Calculations on La4Ir3Ga [Pmm2] (at 3 GPa) with DFT (PBEsol) yield a DOS within ~0.2 eV of EF of 0.560 states/eV per atom.

Calculations on In2Te [Cmcm, no. 63] (under 1 GPa pressure) with r2SCAN meta-GGA yield a distance from indium to the furthest atom in its first coordination sphere of 3.165 angstrom and a (V − V0)/V0 of -3.044 %.